{"formula": "clean W(110) surface", "case": "reaction MoF6 → MoF5* + F* at a full inhibitor layer of aniline (bound by aniline → C6H6N* + ½ H2; 2.7 per nm²), less one molecule per cell,, 1.48 nm² cell, gas at 10 Pa", "xc": "transition-state theory on optB88-vdW//r²SCAN+rVV10", "remark": "not checked against measurements; an unconfirmed saddle; with estimated vibrations", "activation energy of the reaction from the adsorbed state, from the local Arrhenius slope at 400 °C [eV]": 0.17, "lg(k/s⁻¹) for the reaction starting from the adsorbed state, 400 °C": 12.0, "base-10 logarithm of the reverse rate coefficient in s⁻¹ at 400 °C": 11.4, "base-10 logarithm of the per-site forward rate in s⁻¹ at 400 °C, assuming no reverse reaction": 4.1}
{"formula": "HfO₂ (amorphous, 6.7 surface F per nm²)", "case": "reaction [C4H9S]* + MoO2Cl2 → Cl* + [C4H9S]MoO2Cl at a full inhibitor layer of butanethiol (bound by BuSH + F* → C4H9S* + HF; 4.2 per nm²), less one molecule per cell,, 1.19 nm² cell, gas at 10 Pa", "xc": "transition-state theory on ωB97M-V//r²SCAN+rVV10", "remark": "not checked against measurements; from a constrained structure, not a true saddle; one patch of a glass that a learned potential made; the slab has a lower form; the true top may be higher; with estimated vibrations", "activation energy of the reaction from the adsorbed state, from the local Arrhenius slope at 400 °C [eV]": 0.81, "lg(k/s⁻¹) for the reaction starting from the adsorbed state, 400 °C": 7.2, "log10 of the reactive sticking coefficient at 400 °C": -3.3}
{"formula": "bare Ru(0001)", "case": "reaction Ru(acac)3 → C15H20O6Ru* + H* (by C-H scission; Ru(acac)3 = tris(acetylacetonato)ruthenium), 1.57 nm² cell", "xc": "r²SCAN+rVV10", "remark": "not checked against measurements", "reaction energy before product desorption, relative to the separated reactants, with the surface annealed [eV]": -4.46}
{"formula": "clean (100) surface of TiN", "case": "TiI4 adsorbed on a full inhibitor layer of butanethiol (bound by BuSH → C4H9S* + ½ H2; 5.6 per nm²), 1.78 nm² cell, gas at 10 Pa", "xc": "transition-state theory on rev-vdW-DF2//r²SCAN+rVV10", "remark": "not checked against measurements; its electronic state is in doubt; the reference layer relaxed to a lower form; with estimated vibrations", "log10 θ_mol,eq (fractional, non-reactive) at 400 °C": -11.5}